compound; system; theory; remark; κ_Eckart (highest TS, 100 °C); κ_Eckart (highest TS, 200 °C); κ_Eckart (highest TS, 300 °C); κ_Eckart (highest TS, 400 °C)
the gas-phase oxidative addition Ir(CH2CHCH2)(CO)2 + SiH2Cl2 → Ir(CH2CHCH2)(SiH2Cl)Cl(CO)2; -; ωB97M-V//ωB97X-D3(BJ); -; 1; 1; 1; 1
gas-phase reaction MoCl5 + SiF(OH)(OSiH3)2 → Mo(OSiF(OSiH3)2)Cl4 + HCl; "second reactant: a molecular model of a silanol beside a fluoride; surface modeled: silica"; ωB97M-V//ωB97X-D3(BJ); -; 1.3; 1.2; 1.1; 1.1
metathesis reaction Rh(CH2CHCH2)(CO)2(g) + SiH3N(CH3)2(g) → Rh(N(CH3)2)(CO)2(g) + SiH3CH2CHCH2(g); -; ωB97M-V//ωB97X-D3(BJ); -; 1; 1; 1; 1
gas-phase protolysis Pt(MeCp)(CH3)3 + CH3OH → Pt(CH3O)(CH3)3 + MeCpH; MeCpH: 1-methylcyclopentadiene; ωB97M-V//ωB97X-D3(BJ); -; 1; 1; 1; 1
homogeneous gas reaction in which MoO2I2 and SiH2Cl2 swap ligands to yield MoO2ClI and SiH2ClI; -; ωB97M-V//ωB97X-D3(BJ); -; 1; 1; 1; 1
gas-phase reaction MoOF4 + Si(NH2)4 → MoO(NH2)F3 + SiF(NH2)3; "second reactant: a molecular model of an amino group; surface modeled: silicon nitride"; ωB97M-V//ωB97X-D3(BJ); -; 1; 1; 1; 1
addition VOCl3(g) + H2O(g) → V(OH)2Cl3(g); -; ωB97M-V//ωB97X-D3(BJ); -; 4.3; 2.3; 1.7; 1.5
gas-phase reaction Al(CH3)3 + SiH(NH2)3 → AlH(CH3)2 + Si(CH3)(NH2)3; "second reactant: a molecular model of a hydride on nitride; surface modeled: silicon nitride"; ωB97M-V//ωB97X-D3(BJ); another of the model's groups binds in the highest saddle, which may lie too low; 1; 1; 1; 1
the gas-phase reaction SiCl3(CH2CH2CH3) + Si(OH)2(OSiH3)2 → Si(OH)(OSiH3)2(OSiCl2(CH2CH2CH3)) + HCl; "second reactant: a molecular model of a geminal silanol; surface modeled: silica"; ωB97M-V//ωB97X-D3(BJ); -; 1; 1; 1; 1
homogeneous gas reaction In(CH3)3 + OH → In(CH2)(CH3)2 + H2O (abstraction route); -; ωB97M-V//ωB97X-D3(BJ); -; 1; 1; 1; 1
insertion HfF4(g) + SiH2(g) → Hf(SiH2F)F3(g); -; ωB97M-V//ωB97X-D3(BJ); -; 1; 1; 1; 1
addition MoO2I2(g) + H2O(g) → MoO(OH)2I2(g); -; ωB97M-V//ωB97X-D3(BJ); -; 5.1; 2.5; 1.8; 1.6
gas-phase conversion of SiH3N(CH3)2 to SiH3I via protonolysis by HI with release of HN(CH3)2; -; ωB97M-V//ωB97X-D3(BJ); -; 1; 1; 1; 1
gas-phase silylation reaction NiCl2 + Si2H6 → Ni(SiH3)Cl + SiH3Cl; -; ωB97M-V//ωB97X-D3(BJ) (ωB97X-V for some structures); -; 1; 1; 1; 1
the gas-phase oxidative addition Mo(CH2CHCH2)Cp(CO) + Si2H6 → Mo(CH2CHCH2)(SiH3)2Cp(CO); -; ωB97M-V//ωB97X-D3(BJ); -; 1; 1; 1; 1
gas-phase reaction Si(CH3)2(N(CH3)2)2 + Si(NH2)4 → Si(CH3)2(NH2)(N(CH3)2) + Si(NH2)3(N(CH3)2); "second reactant: a molecular model of an amino group; surface modeled: silicon nitride"; ωB97M-V//ωB97X-D3(BJ); -; 1; 1; 1; 1